BaGa₄O₇ (space group C2/c, No. 15)
functional: DFT-r2SCAN
bulk modulus B_0: 96 GPa

Ce₅Zr₃O₁₆ (space group C222, No. 21)
functional: r2SCAN+rVV10
total magnetic moment per atom: 0.00 Bohr magnetons per atom

YCuTe₂ (space group P3m1, No. 156)
functional: the study of doping limits (r2SCAN+rVV10, against HSE06's band edges)
n-type doping limit (E_CBM − E_F): 0.93 eV
lowest Fermi level attainable by p-type doping, referenced to the VBM: -0.19 eV

MgIr₂Si (space group Fm3̄m, No. 225)
functional: DFT-r2SCAN
elongation of the crystal's equilibrium form: 1
degree of flatness of the equilibrium particle shape: 1
area fraction of the dominant facet family in the Wulff shape: 100 %
surface energy weighted by Wulff facet area fractions: 1.285 J/m^2
energy of formation of a 5 nm nanocrystal: -0.448 eV per atom
Wulff shape sphericity Ψ: 0.91

DyCr₆Ge₆ (space group Amm2, No. 38)
functional: DFT-r2SCAN
remark: 4f moments left out
total magnetic moment per atom: 0.00 Bohr magnetons per atom

Ba₃SnP₃ (space group P2₁/c, No. 14)
functional: r2SCAN+rVV10
cell volume per atom: 31.4 Å³/atom

Ti₈SnSi₇ (space group P1̄, No. 2)
functional: DFT-r2SCAN
total magnetic moment per atom: 0.00 Bohr magnetons per atom

Ba₂Zr₃S₈ (space group C2/m, No. 12)
functional: DFT-r2SCAN
density ρ: 3.70 g/cm³
energy above the convex hull of competing phases: 32 meV atom⁻¹
cohesion energy: 5.47 eV per atom

MgHg₂Cd₂Te₅ (space group C2, No. 5)
functional: DFT-r2SCAN
density ρ: 6.11 g/cm³
energy above the convex hull of competing phases: 8 meV atom⁻¹
cohesion energy: 2.12 eV per atom

Ca₃Pd₇B₂(0001) slab (space group R3̄m, No. 166)
functional: the study of a molecule's splitting in DFT (r2SCAN, on a path from the gas that only a learned potential relaxed)
remark: on (0001)
dissociative adsorption barrier of gas-phase H₂S (r2SCAN): 0.00 eV

Sr3Pd2Bi3 (space group Cmcm)
functional: DFT-r2SCAN
cell volume per atom: 29.1 Å³/atom

Zn₃Se₂S (space group Cc, No. 9)
functional: DFT-HSE06
cell volume per atom: 22.0 Å³/atom